DFT results

Calculations on HfPt3S8 in C2/m, monoclinic with rVV10 yield a polycrystalline shear modulus in the Voigt-Reuss-Hill approximation of 23.52 GPa, a modulus of elasticity (Hill average) of 59.76 GPa and a Poisson's ratio (Voigt–Reuss–Hill average) of 0.270.
Calculations on ordered InSb2O4Br0.5Cl0.5 in I4/mmm, tetragonal with DFT (PBEsol) yield a low-frequency dielectric constant of 28.
With AM05, we obtain for a Zr atom occupying an Al lattice site in Rh2O3(II)-type Al2O3 (sublattice concentration 1/16) (remark: doubtful: it includes the strain energy of another functional's geometry) a substitution energy of 1.9 eV.
With SCAN+rVV10, we obtain for Ru3Rh in P-6m2, hexagonal an electronic density of states near the Fermi level (within about 0.4 eV) of 0.879 states/eV per atom.
Calculations on the neutral Ni vacancy (next to 5 Si and 3 Ti) in Ti2CoNi2Si4 in P3m1, trigonal (36-atom supercell) with DFT (r2SCAN) yield an electronic density of states near the Fermi level (within about 0.4 eV) of 0.339 states/eV per atom.
Calculations on a Li atom occupying a Zn lattice site in ordered Cs0.5Rb1.5ZnSn in Pm, monoclinic (sublattice concentration 1/8) with DFT (PBEsol) (remark: doubtful: the moment doesn't fit the electron count, so bands are partly filled on this k-mesh) yield a total spin magnetic moment of the cell of 0.530 Bohr magnetons and a max. atomic spin moment ms of 0.057 Bohr magnetons.
Calculations on a Bi atom occupying a Hf lattice site in HfS3 in P2_1/m, monoclinic (sublattice concentration 1/8) with LAK yield a total spin magnetic moment of the cell of 1 Bohr magnetons and a max. atomic spin moment ms of 0.128 Bohr magnetons.
With DFT (PBEsol), we obtain for Fr2Zn2Te3 in C2/m, monoclinic a volume per atom of 37 Å³/atom.
Calculations on Mg3Y3IrPt2(10-10) in P-62m, hexagonal (6.3 Å thick film) with hybrid DFT (HSE06) yield a computed band gap of 0.0 eV.
With r²SCAN+D3(BJ)+SOC, we obtain for In2GaTeSe2 in Cm, monoclinic a conduction-band effective mass of 0.14 m_e.
With PET-OMat-S (machine-learned potential), we obtain for Mo3RuN4 in P-6m2, hexagonal an elastic stiffness coefficient c44 of 109.8 GPa and a Poisson's ratio (Voigt–Reuss–Hill average) of 0.308.
With DFT (r2SCAN), we obtain for PtPdAgGa in P4mm, tetragonal a unit-cell parameter a of 2.918 Å and a c of 7.181 Å.